[optB88-vdW//r2SCAN+rVV10] AlN(0001) with a mixed 3:1 NH2:NH3 termination, one group on every top Al atom, reaction N-H* + MoO2Cl2 → N-MoO2Cl* + HCl, 1.00 nm² surface unit cell (remark: r2SCAN+rVV10 missed its lab check on barriers; a higher saddle may lie on the way; a lower path may exist; other bonds change too; the polar slab has an unscreened field; the saddle may be that of another motion): apparent activation energy relative to the separated reactants = -0.10 eV
[r2SCAN+rVV10] C2H2 adsorbed on the clean Ir(111) surface, associative (non-dissociative) adsorption at 0.98 nm⁻² (remark: some Bader basins are ill defined): net atoms-in-molecules (Bader) charge on the adsorbate = -0.31 e
[r2SCAN+rVV10 with HSE06 band edges] Ge4Se3S in P-1, Cu replacing Ge, chemically ordered alloy, 2i lattice site, coordination shell of 1 S and 2 Se with mean radius 2.53 Å (remark: this method missed its lab check): upper limit of the stable charge-state range = 0.00 e
[r²SCAN] amorphous 3:1:1 indium-gallium-zinc oxide, In atom (bonded to 6 O; 3.06 Å from the defect) at an O vacancy holding one H (charge -1; as H on metal; the missing O was bonded to 3 In; nearest metals In at 1.8 Å, In at 2.0 Å, In at 2.5 Å, Zn at 2.6 Å and In at 3.6 Å) (remark: such values missed their lab check, which had only other elements; a learned potential made the glass; metals trap two of the electrons, and in HSE06 such forms are almost never as stable as charge +1): ¹¹⁵In NMR quadrupolar coupling parameter C_Q = 80 MHz, ηQ = 0.29
[CCSD(T)//ωB97X-D3(BJ)] the gas-phase dissociative electron attachment e⁻ + SiH3Me → SiH3⁻ + CH3 (remark: not checked against measurements): thermochemical threshold Eth(0 K) = 2.36 eV
[HSE06-D3//r2SCAN+rVV10] Sn(NMe2)4 adsorbed on α-quartz SiO2(0001) with 9.7 geminal silanols per nm², coverage 0.70 per nm², reacted: SnC8H26N4 (with H2 from the surface, on O) (remark: the same calculation in r2SCAN+rVV10 missed its lab check; other products may be lower): reactive adsorption energy from the gas (negative if exothermic) = -1.76 eV
[r2SCAN+rVV10] HF adsorbate on Ge(110) with a complete Ge–H termination layer, associative (non-dissociative) adsorption at 0.74 nm⁻²: net atoms-in-molecules (Bader) charge on the adsorbate = -0.04 e, adsorption-induced vacuum level shift = 0.33 eV
[PBEsol] β-Ga2O3 in C2/m, Cu migration by the interstitial mechanism, path: the lowest for long-range travel along one line, charge +2 (remark: a rival form or path lies close; not checked against measurements): pressure derivative of the migration barrier, dE_m/dP = -1.2 Å3